When triclinic AuPaBr6 in P-1, no. 2 is calculated with HSE06, the calculated bandgap is 2.7 eV.